First-principles data

| crystal | space group | case | theory | result |
|---|---|---|---|---|
| zhangpeishanite (BaClF) | - | (101)-oriented surface, terminated by Cl over F | DFT-r2SCAN | shift of the outer Cl atoms toward the vacuum, relative to the slab midplane -0.16 angstrom |
| (111) Cu₂MnSn surface | Fm3̄m | terminated by a half-occupied layer of Sn over Cu | DFT-r2SCAN | shift of the outer Sn atoms toward the vacuum, relative to the slab midplane -0.08 angstrom |
| (001) BiGaPt₂Ti₂ surface | I4̄2d | terminated by a half-occupied layer of Pt over Ti | DFT-r2SCAN | shift of the outer Pt atoms toward the vacuum, relative to the slab midplane -0.39 angstrom |
| (011) Ag₂O₈PdS₂ surface | P1̄ | terminated by Ag over O | DFT-r2SCAN | shift of the outer Ag atoms toward the vacuum, relative to the slab midplane -0.53 angstrom |
| (110) ε-Cu₃Sn surface | Cmcm | terminated by CuSn over 2 Cu, CuSn and 2 Cu | DFT-r2SCAN | shift of the outer Cu atoms toward the vacuum, relative to the slab midplane -0.30 angstrom; shift of the outer Sn atoms toward the vacuum, relative to the slab midplane 0.06 angstrom |
| C24H26Cd2N4O10 | P-1 | (010) surface, ending in H (out of HO) over H (out of CH2O2), CH (out of CH2), H (out of CH2), Cd, CHO2 (out of CH2O2), O (out of HO) and HN | r²SCAN+rVV10 | shift of the outer H atoms toward the vacuum, relative to the slab midplane -0.01 angstrom |
| (100) CrSe₄Te surface | P2/m | terminated by Se over Se and CrTe | r²SCAN+rVV10 | shift of the outer Se atoms toward the vacuum, relative to the slab midplane 0.01 angstrom |
| Al6C3N2 | R-3m | (01-12) surface, ending in N over 2 Al | DFT-r2SCAN | shift of the outer N atoms toward the vacuum, relative to the slab midplane 0.23 angstrom |